Calculated properties

BaSrBiS4 (space group P21, #4) by r2SCAN+rVV10 → total magnetic moment per atom 0.0 Bohr magnetons per atom
Co4O5 (space group P-1, #2) by r2SCAN+U+rVV10 → total magnetic moment per atom 0.0 Bohr magnetons per atom
CuAlSnS4 (space group P222, #16) by HSEsol → total magnetic moment per atom 0.0 Bohr magnetons per atom
K2NaRhH6 (space group Fm-3m) by DFT (r2SCAN) → total magnetic moment per atom 0.0 Bohr magnetons per atom
potassium tetrafluoromanganate(III) (KMnF4) (space group P21/c, #14) by DFT-PBEsol → total magnetic moment per atom 0.7 Bohr magnetons per atom
BaTaS3 (space group P63/mmc) by r2SCAN+rVV10 → total magnetic moment per atom 0.0 Bohr magnetons per atom
TiGa (space group Cmcm, #63) by DFT (r2SCAN) → total magnetic moment per atom 0.0 Bohr magnetons per atom
Hf2Re3Ir (space group P63/mmc, #194) by DFT-PBEsol → total magnetic moment per atom 0.0 Bohr magnetons per atom
LiMn4AsTe3 (space group P2221, #17) by r2SCAN+rVV10 → total magnetic moment per atom 0.0 Bohr magnetons per atom
CaLaIO6 (space group P-31c) by DFT-PBE → total magnetic moment per atom 0.0 Bohr magnetons per atom
AgAuS (space group Fddd, #70) by r2SCAN+rVV10 → total magnetic moment per atom 0.0 Bohr magnetons per atom
BiCdO2I (space group C2/m, #12) by DFT-PBE → total magnetic moment per atom 0.0 Bohr magnetons per atom